| Compound | Space group | Functional | Mean density of states in a window of roughly ±0.4 eV centred on EF [states/eV per atom] |
|---|---|---|---|
| ScMg₂ | I4₁/amd | revPBE | 0.862 |